HCOOH adsorbed on Ru(10-15) precovered with 1.8 (EtCp) per nm², 1.69 nm² cell by rev-vdW-DF2 (remark: an adsorbed state may be short-lived) → minimum adsorbate–surface O–Ru distance 2.01 Å, minimum adsorbate–surface C–Ru distance 2.12 Å, longest O-C bond length in the adsorbate 1.44 Å, C-H bond length of the adsorbed species 1.10 Å, O-H bond length of the adsorbed species 0.99 Å